First-principles data

[r²SCAN+rVV10] TlSe-type thallium indium ditelluride, at 300 K: phonon thermal conductivity along the a axis = 0.30 W/m-K, lattice contribution to the b-axis thermal conductivity = 0.30 W/m-K, κ_L along c = 0.99 W/m-K; vs experimental value: thermal conductivity 0.46 W/(m K) (303 K, lattice part), thermal conductivity 0.5 W/(m K) (TlSe type)
[r²SCAN+rVV10] ScInS3 (Cmc21), at 300 K: phonon thermal conductivity along the a axis = 7.9 W/m-K, lattice contribution to the b-axis thermal conductivity = 1.4 W/m-K, κ_L along c = 6.0 W/m-K
[DFT (r2SCAN)] Nowotny–Juza LiCdAs, at 300 K: κ_lat = 7.6 W/m-K, isotopically pure κ_ph = 7.8 W/m-K, phonon thermal conductivity κ_ph in grains of size 100 nm = 2.8 W/m-K, thermal diffusivity of the lattice = 4.0 mm²/s, volumetric heat capacity at constant volume = 1.88 MJ/(m³ K), heat-capacity-weighted anharmonic linewidth-to-frequency ratio in percent = 3.0
[r²SCAN+rVV10] tungsten diselenide (P6₃mc), at 300 K: phonon thermal conductivity along the a axis = 57 W/m-K, lattice contribution to the b-axis thermal conductivity = 57 W/m-K, κ_L along c = 1.5 W/m-K; vs experimental value: WSe2 (phase not stated): thermal conductivity 40 W/(m K) (in the basal plane, 298 K, two-dimensional sample), thermal conductivity 0.05 W/(m K) (along c, record low value, not typical of bulk crystal)
[r²SCAN+rVV10] TlSe-type thallium indium diselenide, at 300 K: phonon thermal conductivity along the a axis = 0.39 W/m-K, lattice contribution to the b-axis thermal conductivity = 0.39 W/m-K, κ_L along c = 1.4 W/m-K
[DFT (r2SCAN)] hexagonal lanthanum oxysulfide (P3̄m1), at 300 K: κ_lat = 11 W/m-K, isotopically pure κ_ph = 11 W/m-K, phonon thermal conductivity κ_ph in grains of size 100 nm = 6.0 W/m-K, thermal diffusivity of the lattice = 5.8 mm²/s, volumetric heat capacity at constant volume = 1.85 MJ/(m³ K), heat-capacity-weighted anharmonic linewidth-to-frequency ratio in percent = 1.7; vs experimental value: thermal conductivity 0.05 W/(cm K), or 5 W/(m K) (hexagonal, single crystal)
[DFT (r2SCAN)] BaSr2TiO5 (Immm), at 300 K: phonon thermal conductivity along the a axis = 4.7 W/m-K, lattice contribution to the b-axis thermal conductivity = 3.0 W/m-K, κ_L along c = 2.5 W/m-K
[DFT (r2SCAN)] CaSc2O4 (Pnma), at 300 K: κ_lat = 7.0 W/m-K, isotopically pure κ_ph = 7.1 W/m-K, phonon thermal conductivity κ_ph in grains of size 100 nm = 5.4 W/m-K, thermal diffusivity of the lattice = 2.5 mm²/s, volumetric heat capacity at constant volume = 2.77 MJ/(m³ K), heat-capacity-weighted anharmonic linewidth-to-frequency ratio in percent = 1.8